Compound	Symmetry	System	Functional	Result
CuAu-ordered GaInSb2	-	-2% uniaxial strain along [110]	PET-OMat-S (machine-learned potential)	lowest zone-centre optic mode frequency (negative when imaginary) 40.48 1/cm
Li5PS4Cl2	Amm2	-	GW (G₀W₀@PBE)	calculated lowest direct bandgap 4.752 eV